Computed values

| Formula | Case | Functional | Remark | sum of the infrared intensities of their stretching vibrations after the step, for light polarized along the surface normal [km/mol] |
|---|---|---|---|---|
| (101) surface of α-cristobalite SiO2 with 4.9 Q³ silanols/nm² | those unreacted O-H bonds that were held in place (5 per cell) around the step O-SiMe3* + SiH2(NEt2)2 → O-SiH2(NEt2)* + SiMe3(NEt2) (earlier: SiMe3(NMe2) binds at O-H and loses NMe2 as HNMe2), 1.6 nm² per periodic cell | finite-field PBEsol | not checked against measurements; the product may have lower forms; each bond is taken as a local mode | 19 |